crystal & system & method & remark & result \\
\hline
clean copper (110) surface & reaction Ru(tmm)(CO)3 → Ru(tmm)(CO)2* + CO* (Ru(tmm)(CO)3 = tricarbonyl(trimethylenemethane)ruthenium), 1.08 nm² cell & rev-vdW-DF2//r2SCAN+rVV10 & not checked against measurements & reaction energy (from the separated reactants to the adsorbed products, with the surface annealed) -1.41 eV \\
amorphous HfO2 with 6.7 OH per nm² & reaction Ru(dmbd)(CO)3 → Ru(dmbd)(CO)2* + CO (Ru(dmbd)(CO)3 = tricarbonyl(2,3-dimethylbutadiene)ruthenium), 1.19 nm² cell & optB88-vdW//r2SCAN+rVV10 & not checked against measurements; one patch of a glass that a learned potential made & reaction energy (from the separated reactants to the separated products, with the surface annealed) 0.25 eV \\